DFT results

[optB88-vdW] Co2Ni2PdPt3 (space group Pmm2), (100)-plane biaxial strain: -2%: net spin moment = 0.82 μB/atom
[DFT-PBEsol] HfZrO4 (space group Pmmn), -0.75% biaxial strain in the (001) plane: CBM effective mass = 0.91 mₑ
[vdW-DF] AlBN2 (space group P-6m2): mean atomic volume = 12.2 Å³/atom
[PBEsol+D3(BJ)] Li8OS3 (space group Pm-3m), (001)-plane biaxial strain: +0.75% (remark: doubtful): directionally averaged hole effective mass (harmonic mean) = 0.746 mₑ
[PET-OMat-S (machine-learned potential)] BiSZn (space group Pnma): shear modulus (VRH average) = 9.00 GPa, VRH-averaged elastic modulus E = 23.98 GPa, VRH Poisson's ratio = 0.333, polycrystalline longitudinal elastic wave velocity v_l = 2.420 km/s, polycrystalline shear wave velocity = 1.212 km/s, Θ_D (elastic) = 133.8 K
[PET-OMat-S (machine-learned potential)] BiSbSeTe2 (space group Imm2): E_form = -0.05 eV/atom
[revPBE+D3(BJ)] SeZn (space group P4/nmm), (001)-plane biaxial strain: -3%: E_strained − E_unstrained = 8.190 meV per atom, average in-plane stress (σ_xx + σ_yy)/2 (tensile > 0) = -2.284 GPa
[DFT-PBE] CuAl (space group Pm-3m) (remark: without LO-TO splitting): highest-frequency Γ mode without LO–TO splitting = 240 cm^-1